Computed values

HSE06 gives O3TiV in R-3 a theoretical E_gap of 1.38 eV.

DD-RSH-CAM with spin-orbit coupling predicts that TlNbO2Br2 in Amm2 has a theoretical E_gap of 3.58 eV.